Computed values

InGaZnO4 (amorphous, low density, 5.24 g/cm³), O atom (bonded to 1 In and 2 Ga; 2.91 Å from the defect) at interstitial H (charge -1; as a hydroxyl; nearest metals Ga at 2.6 Å, In at 2.7 Å, In at 2.7 Å, In at 2.9 Å and Zn at 3.0 Å) | DFT (r2SCAN) (remark: such values missed their lab check; a learned potential made the glass; metals trap two of the electrons, and in HSE06 such forms are almost never as stable as charge +1; includes a lasting rearrangement of the glass) | ¹⁷O quadrupole coupling constant (C_Q) 5.28 MHz | η_Q 0.23